First-principles data

MACE-MPA-0 (machine-learned potential) gives Mg2GaAl3O8 [C2/m] a formation energy of -2.87 eV/atom.